Calculated properties

When Al_i in copper dialuminide (space group No. 140) is calculated with RPBE (remark: the same calculation in r2SCAN missed its lab check on diffusion in compounds; its lowest form is Al on Cu's site plus Cu interstitial), the migration barrier (in the basal plane) is 0.68 eV, the activation energy of diffusion, formation plus migration (in the basal plane, stoichiometric crystal at 300 °C) is 1.97 eV, the migration barrier counted from the lowest metastable state on its path (in the basal plane) is 0.15 eV, the migration barrier (along c) is 0.92 eV, the activation energy of diffusion, formation plus migration (along c, stoichiometric crystal at 300 °C) is 2.21 eV and the migration barrier counted from the lowest metastable state on its path (along c) is 0.39 eV. When 1T-TiS2 monolayer, free-standing, with one top-side S point vacancy and one Au atom is calculated with r2SCAN+rVV10 (remark: this method missed its lab check), the binding energy (at its deepest site, against the free atom, positive if bound) is 3.43 eV, the energy relative to the free atom (at the transition state for passing through) is -0.82 eV, the energy relative to bulk Au (at its deepest site) is 0.38 eV, the energy relative to bulk Au (at the transition state for passing through) is 3.00 eV, the energy relative to an adatom on the pristine sheet (at its deepest site) is -1.58 eV and the energy relative to an adatom on the pristine sheet (at the transition state for passing through) is 1.04 eV. When Ag_Ga in IGZO (space group No. 10) (cation-ordered cell, M = 1 μB at charge +1, M = 0 μB at charge 0) is calculated with HISS (remark: such values missed their lab check), the vertical emission energy if radiative (electron capture at charge +1) is 1.83 eV and the vertical photoionization energy (hole release from charge +1) is 2.22 eV. When a free-standing (100) film of 5 cation layers cut from body-centred tetragonal (P42/mnm) AlN (indexed with a = 5.3 Å, b = 5.3 Å, c = 3.1 Å, no adsorbates) is calculated with one-shot HSE06 on r2SCAN+rVV10 orbitals and geometries (remark: this method missed its lab check; the k-mesh can miss a band edge), the ionisation energy (from the bulk band edge, mean of both faces) is 6.79 eV. When the reaction CCHCHC(O)CHC* → CHCHC* + CCHCO* on Rh(111) is calculated with optB88-vdW//rev-vdW-DF2 (remark: the same calculation in rev-vdW-DF2 missed its lab check), the activation barrier from the adsorbed reactant is 0.84 eV. We ran ωB97X-D3(BJ) on the reactant complex of the gas-phase protolysis Cu(iPr-amd) + HI → CuI + HiPr-amd (singlet; HiPr-amd: N,N'-diisopropylacetamidine, iPr-amd: N,N'-diisopropylacetamidinate) and found that its entropy at 298 K and 1 bar relative to the separated reactants is -146.8 J/(mol K), its Cu-H distance (additional bond between the two reactants) is 1.51 Å, its Cu-H Mayer bond order (additional bond between the two reactants) is 0.49 and its total Hirshfeld charge on the first reactant's atoms is 0.10 e. When an isolated neutral Sb–Cs atom pair (lowest electronic state found, relative to the separated-atom limit) is calculated with scalar-relativistic PBE0 (remark: not checked against measurements), the interaction energy (1.4 Å apart) is 72.96 eV, the interaction energy (1.5 Å apart) is 51.41 eV, the interaction energy (1.6 Å apart) is 36.09 eV, the interaction energy (1.8 Å apart) is 17.46 eV, the interaction energy (2 Å apart) is 8.183 eV and the interaction energy (2.2 Å apart) is 3.664 eV. We ran RPBE//rev-vdW-DF2 on the dissociation of adsorbed C2H6 into adsorbed C2H5 and H on Mo(110) (remark: not checked against measurements) and found that its reaction energy (each species adsorbed separately) is -0.30 eV. We ran r2SCAN on P on Ga's site in α-Ga2O3 (space group R-3c) and found that its unpaired electrons (charge +2) is 0.0, its unpaired electrons (charge +1) is 1 and its unpaired electrons (charge 0) is 0.0. We ran detailed balance with unit sticking on optB88-vdW//rev-vdW-DF2 on ring fragment cyclo[CH2CH2CH2CHCH] adsorbed on the Al-terminated Al3Ti(110) facet (remark: the same calculation in rev-vdW-DF2 missed its lab check on binding energies) and found that its log10 of the desorption rate constant in s⁻¹ (200 °C) is 10.5, its log10 of the desorption rate constant in s⁻¹ (300 °C) is 11.4 and its log10 of the desorption rate constant in s⁻¹ (400 °C) is 12.0. When indium phosphide (space group No. 216) (under uniaxial tension along [210], all other stress components relaxed) is calculated with r2SCAN, the transverse strain (along [001], at 15% tensile strain) is -8.0 %, the transverse strain (along [001], at 17.5% tensile strain) is -9.8 %, the transverse strain (along [001], at 20% tensile strain) is -11.8 %, the transverse strain (along [001], at 22.5% tensile strain) is -13.9 %, the transverse strain (along [001], at 25% tensile strain) is -16.8 % and the transverse strain (along [001], at 26.2% tensile strain) is -18.2 %. When an ordered monolayer of the thiol C18H38S (R-SH → RS* + ½ H2, R = octadecyl) on uncoated TiN(100) substrate (surface density 3.74 molecules per nm², 1 in each cell) is calculated with rev-vdW-DF2 (remark: this kind of calculation missed its lab check; such tilts were far too large), the tilt of the tails from the surface normal is 48 degrees. When Os on Si's site in α-quartz SiO2 (space group P3221) (net spin 2 μB at charge -2 and 3 μB at charge -3) is calculated with r2SCAN (remark: a lower electronic state was found; an unsure charge correction; such energies were too low in their lab check), the vertical photoionization energy (electron release from charge -3) is 1.59 eV and the vertical emission energy if radiative (hole capture at charge -3) is 5.02 eV. We ran PBEsol on anatase-type TiO2 doped with 1 Ti-site Pb and 2 O-site F per 8 formula units (lowest-energy arrangement identified, zero stress, space group P-42m) (remark: not checked against measurements) and found that its lowest zone-center optical phonon (24-atom cell, no LO-TO splitting) is 53 cm-1 and its highest zone-center optical phonon (24-atom cell, no LO-TO splitting) is 820 cm-1. When the gas-phase dissociation TiCpF2 → TiCpF + F is calculated with PBE0-D3(BJ)//ωB97X-D3(BJ) (remark: not checked against measurements), the bond dissociation energy at 0 K is 6.01 eV. We ran scalar-relativistic r2SCAN on an isolated neutral Li–I atom pair (best candidate found for the electronic ground state) and found that its highest occupied orbital energy (0.35 Å apart) is -3.98 eV, its highest occupied orbital energy (0.4 Å apart) is -2.88 eV, its highest occupied orbital energy (0.45 Å apart) is -1.96 eV, its highest occupied orbital energy (0.5 Å apart) is -3.30 eV, its highest occupied orbital energy (0.6 Å apart) is -5.23 eV and its highest occupied orbital energy (0.7 Å apart) is -5.40 eV. When the polar dissociation of an isolated SeO2Cl molecule to SeOCl⁺ and O⁻ by electron impact is calculated with ωB97M-V//ωB97X-D3(BJ) (remark: not checked against measurements), the thermochemical threshold energy at 0 K is 10.38 eV. We ran LAK on r2SCAN geometries on a Zn atom (bonded to 5 O; to 3 O without the defect; 2.40 Å from the defect) at an O vacancy (charge +2; the missing O was bonded to 1 In, 1 Ga and 1 Zn; nearest metals Zn at 2.4 Å, In at 2.5 Å, Ga at 2.8 Å, Zn at 3.1 Å and Zn at 3.3 Å) in amorphous In-Ga-Zn oxide (In:Ga:Zn = 1:3:2) (remark: such values missed their lab check; a learned potential made the glass) and found that its quadrupole coupling C_Q of ⁶⁷Zn is 22.2 MHz. When an H-occupied O vacancy in amorphous In-Zn oxide with In:Zn = 1:5 (-1 charge state, H coordinated by three Zn (1.69, 1.86, 2.01 Å) and 2.72 Å from the closest O) is calculated with r2SCAN (remark: a learned potential made the glass; this method's wavenumbers just missed their lab check), the highest harmonic wavenumber of H is 1288 cm-1 and the Bader charge of H is -0.46 e. We ran r2SCAN+rVV10//rev-vdW-DF2 on the CH3NCH2CH adsorbate on the Ni/Si-terminated NiSi(111) facet (remark: the same calculation in rev-vdW-DF2 missed its lab check) and found that its formation energy (against CH4(g), NH3(g) and H2(g)) is 1.68 eV. We ran r2SCAN ΔSCF on HSE06 geometries on a Si atom (bonded to 3 O at 1.60 to 1.65 Å and 1 Si at 2.31 Å; 1.3 Å from the defect's centre; 2.1 Å into the amorphous SiO2 from the interface) at an O vacancy (charge 0; 2.5 Å into the amorphous SiO2 from the interface) in a stack of SiO2-on-silicon system with (110) substrate orientation (remark: atoms' shifts narrowly missed their lab check; one small model of the interface; the frozen core made Si's shifts 12% too large in test molecules; includes this model's interface dipole) and found that its core-level Si 2p binding-energy shift (relative to the mean line inside the Si without the defect) is 2.61 eV. We ran CCSD(T)//ωB97X-D3(BJ) on the gas-phase dissociative electron attachment e⁻ + Si(GeH3)Cl3 → SiCl3⁻ + GeH3 (remark: not checked against measurements) and found that its thermochemical threshold energy at 0 K is 0.28 eV. When the elementary step Al(CH3)2Cl2* → Al(CH3)2Cl* + Cl* at the Al/Co-terminated (110) surface of CoAl is calculated with harmonic transition-state theory on r2SCAN+rVV10//rev-vdW-DF2 (remark: the same calculation in rev-vdW-DF2 missed its lab check on barriers; a bond is so stretched that an adsorbate may be little more than its pieces; a pose with a barely broken bond is lower; the slab's lower magnetic state isn't used), the log10 of the forward rate constant in s⁻¹ (200 °C) is 9.3, the log10 of the forward rate constant in s⁻¹ (300 °C) is 9.9 and the log10 of the forward rate constant in s⁻¹ (400 °C) is 10.4. We ran r2SCAN+rVV10 on an adatom of K on free-standing monolayer 1T-PtSe2 (remark: depends on the cell's size; not checked against measurements) and found that its binding energy of the free neutral atom to the sheet (positive if bound) is 2.14 eV.